Calculated properties

With r2SCAN+rVV10, we obtain for cubic Cu4 O1 S1 (space group P-43m) (uniaxial [111] strain of +2%) an energy difference ΔE with respect to the unstrained lattice of -0.073 meV per atom and a uniaxial stress (tension positive) of -0.137 GPa.
With MACE-MPA-0 (machine-learned potential), we obtain for hcp Co (uniaxial [0001] strain of +1%) an energy difference ΔE with respect to the unstrained lattice of 1.153 meV per atom and a uniaxial stress (tension positive) of 3.404 GPa.